Simulation summary

DFT (r2SCAN) predicts that CuS2 (Pa-3) has a reflectance trough wavelength of 610 nm and a R at the reflectance dip of 4 %. DFT (r2SCAN) gives costibite CoSbS (Pmn21) a real part of the dielectric function at 633 nm of 18 and an imaginary relative permittivity (2nk) at 633 nm of 21.